DFT results

| Compound | Space group | Case | Functional | Remark | Result |
|---|---|---|---|---|---|
| Ga (110) surface | Cmcm | 13.1 Å film | GGA-PBEsol | - | average nearest-neighbor distance 2.697 angstrom; separation of the film's two opposite outermost atomic planes 10.05 angstrom; minimum distance between any two atoms 2.697 angstrom |
| BaMg2Zn2Ge2 | R-3m | (11-20) surface, 6.7 Å film | r²SCAN | - | average nearest-neighbor distance 2.745 angstrom; separation of the film's two opposite outermost atomic planes 4.848 angstrom; minimum distance between any two atoms 2.553 angstrom |
| Fe4B3 (001) surface | C2/c | 11.1 Å film | GGA-PBEsol | - | average nearest-neighbor distance 1.930 angstrom; separation of the film's two opposite outermost atomic planes 10.10 angstrom; minimum distance between any two atoms 1.797 angstrom |
| RhCo4 (110) surface | I4/mmm | 5.4 Å film | GGA-PBEsol | - | average nearest-neighbor distance 2.412 angstrom; separation of the film's two opposite outermost atomic planes 3.761 angstrom; minimum distance between any two atoms 2.352 angstrom |
| AgAuPdSn (110) surface | F-43m | 9.2 Å film | r²SCAN | - | average nearest-neighbor distance 2.780 angstrom; separation of the film's two opposite outermost atomic planes 7.619 angstrom; minimum distance between any two atoms 2.717 angstrom |
| CoNiAl3 (010) surface | Imm2 | 7.3 Å film | GGA-PBEsol | - | average nearest-neighbor distance 2.406 angstrom; separation of the film's two opposite outermost atomic planes 5.673 angstrom; minimum distance between any two atoms 2.357 angstrom |
| Sr2Cu3Al6 (10-10) surface | P-62m | 6.7 Å film | r²SCAN | - | average nearest-neighbor distance 2.570 angstrom; separation of the film's two opposite outermost atomic planes 4.694 angstrom; minimum distance between any two atoms 2.336 angstrom |
| Mg4MnSTe4 (100) surface | I-4 | 9.8 Å film | GGA-PBEsol | - | average nearest-neighbor distance 2.608 angstrom; separation of the film's two opposite outermost atomic planes 8.975 angstrom; minimum distance between any two atoms 2.472 angstrom |
| Ca5Pb3 (10-11) surface | P6_3/mcm | 13.0 Å film | r²SCAN | - | average nearest-neighbor distance 3.178 angstrom; separation of the film's two opposite outermost atomic planes 12.43 angstrom; minimum distance between any two atoms 3.083 angstrom |
| CrAl | - | thin film exposing the (110) face, about 11 Å thick, with Zn for the outermost Al | GGA-PBEsol | doubtful | average nearest-neighbor distance 2.417 angstrom; vertical height h between the lowest and highest atoms 9.778 angstrom; nearest-neighbor distance between a substituted site and the rest of the film 2.538 angstrom |
| MnP-type PdSi (110) surface | Pnma | 5.8 Å film | r²SCAN | - | average nearest-neighbor distance 2.340 angstrom; separation of the film's two opposite outermost atomic planes 4.967 angstrom; minimum distance between any two atoms 2.285 angstrom |
| orthorhombic perovskite LaVO3 (100) surface | - | 8.2 Å film | GGA-PBEsol | not the ground state | average nearest-neighbor distance 2.024 angstrom; separation of the film's two opposite outermost atomic planes 7.368 angstrom; minimum distance between any two atoms 1.879 angstrom |